Simulation summary

calcite-type iron borate, B_{Fe}⁰ center, supercell size: 40 atoms by DFT-PBEsol -> average outward breathing displacement of the defect's nearest neighbours -0.072 angstrom, greatest distance moved by any host atom 0.339 angstrom
GeSi₂(0 0 1) slab in Pmna, #53, H-terminated 5.5 Å slab by DFT-PBEsol -> electron affinity (EA) 3.35 eV
ScSb5Se3Te6 in Cm, sheet, 2 layers by HSE06+D3 -> calculated lowest direct bandgap 0.929 eV
Sc2BiSbTe6 in Pm, sheet, 1 layer by rev-vdW-DF2 (remark: doubtful) -> ionization potential 5.93 eV
Cs₂TaCl₄I₂ in I4/mmm, #139 by DFT-PBEsol -> second-order elastic constant C44 7.30 GPa, isotropic Poisson ratio (VRH) 0.259, aggregate compressional wave velocity V_P 2.054 km s⁻¹, transverse sound velocity v_t of the polycrystalline aggregate 1.171 km s⁻¹, Θ_D (elastic) 119.7 K
Y6In2CO in Fm-3m, S substituting for O, 1 in 4 by DFT-r2SCAN -> unit cell dimension a 9.785 angstrom, average bond length at the dopant site (6 nearest neighbors) 2.571 angstrom, lattice volume change on a per-atom basis 3.231 %
Rh₂WO₆(0 0 1) slab in P4₂/mnm, #136, film thickness 4.5 Å by BLYP (remark: doubtful: it includes the strain energy of another functional's geometry) -> E_surf 1.67 J/m2
Fr2NbBr6 in Fm-3m, (110) surface, 3.8 Å film by DFT-HSE06 -> work function φ 4.28 eV
InNiO₃(0 0 1) slab in Pnma, #62, film thickness 5.1 Å by DFT (LDA) (remark: doubtful: it includes the strain energy of another functional's geometry) -> E_surf 1.62 J/m2
Y₂CuGa(1 1 0) slab in Fm3̄m, #225, film thickness 7.4 Å by DFT-r2SCAN -> E_surf 1.15 J/m2
Pt₄Au(1 1 0) slab in I4/m, #87, film thickness 13.3 Å by DFT-PBEsol -> work function φ 5.37 eV
Ca₂CuO₃ (dicalcium cuprate) in Immm, #71, S_{O} center (next to 2 Cu), sublattice concentration 1/15 by DFT-PBEsol -> electronic DOS in a window of about ±0.4 eV centered on the Fermi energy 0.132 states/eV per atom
Ti2VSi3 in Amm2, (010) surface, 5.6 Å film by DFT-HSE06 -> calculated VBM–CBM gap 0.00 eV
Sc₂RuGeSi(0 1 0) slab in C2/m, #12, film thickness 8.1 Å by DFT-HSE06 -> electronic DOS in a window of about ±0.2 eV centered on the Fermi energy 0.630 states/eV per atom
stannite-type Cu₂HgSnTe₄, Mo_{Sn} center, sublattice concentration 1/4 by DFT-HSE06 -> calculated HOMO-LUMO gap 0.000 eV
InGaAlSb₃ in P3m1, #156, Ge_{In} center (site 1 of 2), sublattice concentration 1/6 by PET-MAD-S 1.6 (machine-learned potential) -> substitution energy E_sub 0.71 eV